Computed values

1. Rb4AuHCl2 (P2/m): r2SCAN+rVV10 mean Bader basin volume (Rb) 30.2 Å³, mean Bader basin volume (Au) 48.8 Å³, mean Bader basin volume (H) 27.5 Å³, mean Bader basin volume (Cl) 40.1 Å³
2. Y₂AgSi (Amm2): DFT-r2SCAN mean Bader basin volume (Y) 17.1 Å³, mean Bader basin volume (Ag) 30.3 Å³, mean Bader basin volume (Si) 30.6 Å³
3. Ca₄Pd₃Ga (Pmm2): DFT-r2SCAN mean Bader basin volume (Ca) 15.3 Å³, mean Bader basin volume (Pd) 33.9 Å³, mean Bader basin volume (Ga) 31.2 Å³
4. Ca₅Ag₂Bi (I4/mcm): DFT-r2SCAN mean Bader basin volume (Ca) 18.1 Å³, mean Bader basin volume (Ag) 45.0 Å³, mean Bader basin volume (Bi) 63.2 Å³
5. MgCoSb (R3̄m): DFT-r2SCAN mean Bader basin volume (Mg) 6.0 Å³, mean Bader basin volume (Co) 15.9 Å³, mean Bader basin volume (Sb) 32.1 Å³
6. K5AgI6 (C2/m): r2SCAN+rVV10 mean Bader basin volume (K) 22.5 Å³, mean Bader basin volume (Ag) 23.1 Å³, mean Bader basin volume (I) 57.1 Å³
7. HfPdAu₆ (C2/m): DFT-r2SCAN mean Bader basin volume (Hf) 12.5 Å³, mean Bader basin volume (Pd) 15.9 Å³, mean Bader basin volume (Au) 18.5 Å³
8. La₈Co₃ (R3̄): DFT-r2SCAN mean Bader basin volume (La) 32.0 Å³, mean Bader basin volume (Co) 26.8 Å³